C18H18AuN6NaO2S6 (P-1) | r2SCAN+rVV10 | main component V_zz of the EFG tensor at Na: 1.89 ×10²¹ V/m² | asymmetry parameter η of the Na EFG tensor: 0.15 | magnitude of e²qQ/h at the Na site: 4.76 MHz | maximum sodium nuclear quadrupole resonance (NQR) frequency: 2.39 MHz | main component V_zz of the EFG tensor at O: -13.6 ×10²¹ V/m² | asymmetry parameter η of the O EFG tensor: 0.39
GaTi3VSe8 (R3m) | DFT (r2SCAN) | Ga–Se nearest-neighbor distance: 2.43 angstrom | Ti–Se nearest-neighbor distance: 2.46 angstrom | V–Se nearest-neighbor distance: 2.53 angstrom
CdZn(SeCN)4 (I-4) | DFT (r2SCAN) | bandgap pressure coefficient α_P: -114 meV/GPa | calculated band-gap deformation potential dE_g/d ln V: 0.83 eV | calculated hydrostatic deformation potential of the lowest direct gap (dE/d ln V): 1.36 eV | incompressibility K: 7.3 GPa
tetragonal Cu2FeS4Si (I-42m, #121) | DFT (r2SCAN) | main component V_zz of the EFG tensor at Si: 0.20 ×10²¹ V/m² | asymmetry parameter η of the Si EFG tensor: 0.06 | main component V_zz of the EFG tensor at S: 9.52 ×10²¹ V/m² | asymmetry parameter η of the S EFG tensor: 0.06 | magnitude of e²qQ/h at the S site: 16.0 MHz | maximum sulfur nuclear quadrupole resonance (NQR) frequency: 7.99 MHz
Au5Ge2Sb2 (C2/m) | DFT (r2SCAN) | 5d orbital population per Au atom (occupied states): 9.6 | E_F-referenced center of mass of the occupied Au 5d partial DOS: -4.85 eV | 4s orbital population per Ge atom (occupied states): 1.7 | E_F-referenced center of mass of the occupied Ge 4s partial DOS: -8.47 eV | 4p orbital population per Ge atom (occupied states): 2.7 | E_F-referenced center of mass of the occupied Ge 4p partial DOS: -3.75 eV
triclinic Cu9Na6O32P8 (P-1, #2) | DFT (r2SCAN) | distance to the convex hull: 0.0 meV per atom | energy of cohesion: 4.81 eV/atom | mass density: 3.89 g/cm3
LaAsO3 (R3m) | DFT (r2SCAN) | B/G ratio: 4.17 | longitudinal sound velocity: 3.89 km/s | transverse acoustic velocity: 1.66 km/s | average acoustic velocity: 1.87 km/s | θ_D: 205 K | minimum lattice thermal conductivity: 0.54 W/mK
cubic PtRh2S4 (Fd-3m, #227) | DFT (r2SCAN) | interband ε_2 at 3 eV: 14 | interband ε_2 at 5 eV: 7.9
rhombohedral KO12P3U2 (R-3c, #167) | r2SCAN+U | energy separation to the next valence band of the same spin: 0.00 eV | absolute energy difference between the majority- and minority-spin VBMs: 2.09 eV
monoclinic In2Pd2Pt3 (C2/m, #12) | DFT (r2SCAN) | main component V_zz of the EFG tensor at Pd: -1.94 ×10²¹ V/m² | asymmetry parameter η of the Pd EFG tensor: 0.33 | magnitude of e²qQ/h at the Pd site: 31.0 MHz | maximum palladium nuclear quadrupole resonance (NQR) frequency: 9.11 MHz | main component V_zz of the EFG tensor at In: 6.03 ×10²¹ V/m² | asymmetry parameter η of the In EFG tensor: 0.04
chalcopyrite Sb2SnZn | r2SCAN+rVV10 | main component V_zz of the EFG tensor at Sb: -26.1 ×10²¹ V/m² | asymmetry parameter η of the Sb EFG tensor: 0.60 | magnitude of e²qQ/h at the Sb site: 342 MHz | maximum antimony nuclear quadrupole resonance (NQR) frequency: 96.7 MHz
orthorhombic Ag7ScZn5 (Imm2, #44) | DFT (r2SCAN) | scandium 3d density of states at the Fermi energy per eV per scandium atom: 1.59 | silver 4d density of states at the Fermi energy per eV per silver atom: 0.046 | zinc 3d density of states at the Fermi energy per eV per zinc atom: 0.007
ScHf2Ni3 (P4/mmm) | DFT (r2SCAN) | volume-normalized absorption cross section of a small nanosphere in water (400–700 nm): 17 μm²/μm³ | volume-normalized absorption cross section of a small nanosphere in water (700–1350 nm): 9.4 μm²/μm³
Sr2H2Po (I4/mmm) | r2SCAN shifted to the HSE06 gap with spin–orbit coupling | long-wavelength refractive index: 2.43 | high-frequency dielectric constant ε_∞: 5.90 | n(589 nm): 2.79 | long-wavelength Δn: 0.033 | refractive-index anisotropy at 589 nm: 0.259 | direct absorption onset at α = 1 μm⁻¹: 1.99 eV
hexagonal IrLi (P-6m2, #187) | DFT (r2SCAN) | interband ε_2 at 3 eV: 12 | interband ε_2 at 5 eV: 5.5
orthorhombic Ga3Ti3V2 (Immm, #71) | r2SCAN with spin–orbit coupling | magnetic anisotropy constant K: 0.066 MJ/m³ | magnetic anisotropy energy (MAE): 0.025 meV per magnetic atom
SrLaPS (R3m) | hybrid DFT (HSE06) | calculated energy band gap: 1.51 eV
trigonal NaNi2S3 (P-3m1, #164) | DFT (r2SCAN) | average electron effective mass: 0.58 m0
rhombohedral PtS8Ti3 (R-3m, #166) | r2SCAN+rVV10 | elastic constant C11: 130 GPa | elastic constant C12: 27.3 GPa | elastic constant C13: 11.7 GPa | elastic constant C33: 38.8 GPa | elastic constant C44: 6.5 GPa | elastic constant C14: 1.1 GPa
monoclinic Al2Cs3P3 (P2_1/m, #11) | r2SCAN+rVV10 | bandgap pressure coefficient α_P: -60.8 meV/GPa | calculated band-gap deformation potential dE_g/d ln V: 1.68 eV | calculated hydrostatic deformation potential of the lowest direct gap (dE/d ln V): 1.68 eV | incompressibility K: 27.6 GPa
tetragonal AlBiHf2Ni2 (I-42d, #122) | r2SCAN shifted to the HSE06 gap | calculated absorption onset energy minus bandgap: 0.37 eV | direct absorption onset at α = 10 μm⁻¹: 1.35 eV | direct absorption coefficient at 589 nm: 49 per μm | theoretical maximum power conversion efficiency of a 0.5 μm thick solar cell from direct absorption: 12.0 %
CuRhSnS4 (Imma) | DFT (r2SCAN) | electron effective mass for density of states calculations: 1.2 m0 | effective density of states in the conduction band at 300 K: 3.4e+19 cm⁻³ | energy separation to the next conduction band: 0.00 eV | hole eff. mass: 0.97 m0 | valence-band density-of-states effective mass: 1.7 m0 | effective density of states in the valence band at 300 K: 5.7e+19 cm⁻³
RbKMnBr4 (P21/m) | r2SCAN+U+rVV10 shifted to the HSE06 gap | refractive index n_b at 589 nm: 1.72 | refractive index (589 nm, nearly ⊥ bc plane): 1.73 | refractive index at 589 nm at 6° to the c axis: 1.73
C16H6CuN8 (P-1) | r2SCAN+rVV10 | copper 3d density of states at the Fermi energy per eV per copper atom: 0.36 | carbon 2p density of states at the Fermi energy per eV per carbon atom: 0.082 | nitrogen 2p density of states at the Fermi energy per eV per nitrogen atom: 0.11 | hydrogen 1s density of states at the Fermi energy per eV per hydrogen atom: 0.00